When Na9Ti3AlAs8 (space group C2) is calculated with DFT-PBEsol, the volume is 24 Å³ per atom.